Simulation summary

We ran one-shot HSE06 on r2SCAN+rVV10 orbitals and geometries on a polar o-phase (Pca21) ZrO2 (010) film with 6 layers of metal ions and vacuum on both sides (polar axis [001], H2O-covered surfaces (4 H2O/27 Å² each)) (remark: the same calculation in r2SCAN+rVV10 missed its lab check; the bare film is only metastable) and found that its integral adsorption energy per H2O, starting from the uncovered film (negative for exothermic uptake) is -1.002 eV.